| Crystal | Space group | Functional | Result |
|---|---|---|---|
| Ni5P | C2/m | r²SCAN | mean Bader effective charge Q_B of Ni 0.05 e; mean Bader effective charge Q_B of P -0.24 e |
| Mn2Ni9As | P4/mmm | r2SCAN+SOC | spin part of the magnetisation 1.07 T |
| SrGaPuO5 | C2/c | r²SCAN | energy above the ground-state hull 60 meV atom⁻¹; energy of cohesion 5.58 eV/atom; D_calc 6.63 g cm⁻³; DFT+SOC formation energy -2.871 eV/atom |
| C16H24CdN8O8 | P-1 | r2SCAN+rVV10 | electron effective mass m* 5.40 m0 |
| tin monoselenide | Fmm2 | r2SCAN+rVV10 | ε_2^inter(3 eV) 19; ε_2^inter(5 eV) 5.6 |
| Mg2FePt9 | P4/mmm | r²SCAN | log-log slope of magnetic moment versus volume 0.67; bulk modulus 218 GPa |
| Li3RuH7 | P4_2/mnm | r²SCAN | m_h* (ab plane) 12 m0; effective mass of holes in the c direction 26 m0 |
| Cu2Au8In | C2/m | r²SCAN | ε_2^inter(3 eV) 8.4; ε_2^inter(5 eV) 4.8 |
| Rh3Zn2Al | Cmmm | r²SCAN | optical absorption per unit volume of a small spherical particle in water between 400 and 700 nm 19 μm²/μm³; optical absorption per unit volume of a small spherical particle in water between 700 and 1350 nm 7.9 μm²/μm³ |
| Sr4NiFe3O12 | Im-3m | HSE06 | theoretical spin-resolved band gap (one channel) 2.39 eV |
| Ca4IrZn | C2/c | r²SCAN | electric field gradient V_zz at Zn 0.49 ×10²¹ V/m²; EFG asymmetry parameter η at the Zn site 0.39; Zn quadrupolar coupling magnitude 1.44 MHz; Zn NQR frequency ν_NQR (highest line) 0.421 MHz |
| tungsten pentoxide | Cmmm | r2SCAN+U | volume per atom 13.4 Å³/atom |
| TlPuVCl6 | P-31c | r2SCAN+U+rVV10 | closest V–Cl contact distance 2.50 Å; closest Pu–Cl contact distance 2.73 Å; closest Tl–Cl contact distance 3.14 Å |
| NaZrBr4 | P2/m | HSE06 | max abs(m) in Zr atomic spheres 0.49 Bohr magnetons |
| Ni5B2P | I4/mcm | r²SCAN | ε_2^inter(3 eV) 11; ε_2^inter(5 eV) 7.6 |
| BaAuSn2Ge | I4mm | r²SCAN | unscreened free-carrier plasma energy ħω_p 4.57 eV; smallest eigenvalue of the unscreened plasma frequency tensor 2.12 eV; lowest plasmon energy ħω_pl 11.45 eV; solar absorptance of an opaque sample 40 %; visible transmittance T_vis at a film thickness of 10 nm 18 %; width of the hyperbolic frequency range 0.00 eV |
| Hf2Pt3Au3 | R32 | r²SCAN | 450 nm reflectance 50 %; 550 nm reflectance 50 %; 633 nm reflectance 51 %; 650 nm reflectance 51 % |
| Ba2Sn3Sb6 | Pnma | r2SCAN+rVV10 | effective mass of electrons along the crystallographic b axis 0.19 m0; electron effective mass along c 0.62 m0; electron effective mass along the a axis 0.64 m0 |
| CsPbCuS2 | P2/c | r2SCAN+rVV10 | electron effective mass m* 0.41 m0 |
| SrMn3(CO3)4 | R32 | HSE06 | theoretical band-gap energy 5.23 eV |
| MgAu7Ga2Bi2 | C2/m | r²SCAN | unscreened free-carrier plasma energy ħω_p 5.85 eV; smallest eigenvalue of the unscreened plasma frequency tensor 3.93 eV; lowest plasmon energy ħω_pl 9.84 eV; localized surface plasmon resonance quality factor −ε_1/ε_2 at 633 nm 1.3; solar absorptance of an opaque sample 20 %; visible transmittance T_vis at a film thickness of 10 nm 23 % |
| rhombohedral CoZrF6 | R-3 | r2SCAN+U | theoretical minimum direct energy gap 4.07 eV |
| Hf3Cu4Ge4 | Immm | r²SCAN | resistivity–mean free path product along the worst axis 21.3 ×10⁻¹⁶ Ω m² |
| Nb5CrRu10B4 | P4/m | r²SCAN | magnetic moment per atom 0.00 μB per atom |